DFT results

gaseous SiCpCl2⁻, singlet, anion of: dichloro(cyclopentadienyl)silicon by ωB97X-D3(BJ) -> charge on the Si atom from Hirshfeld population analysis (HPA) 0.04 e, Hirshfeld (stockholder) charge of coordinated cyclopentadienyl -0.42 e, per-atom Cl Hirshfeld charge -0.31 e
gaseous SiHFCl⁻, singlet, anion of: chlorofluorosilyl radical by ωB97X-D3(BJ) -> charge on the Si atom from Hirshfeld population analysis (HPA) -0.15 e, charge on the H atom from Hirshfeld population analysis (HPA) -0.17 e, charge on the F atom from Hirshfeld population analysis (HPA) -0.30 e, charge on the Cl atom from Hirshfeld population analysis (HPA) -0.38 e